Calculated properties

Pd5Ni2 in I4/mmm, Al substituting for Ni, 1 in 10; PET-OMat-S (machine-learned potential); substitution energy: -2.1 eV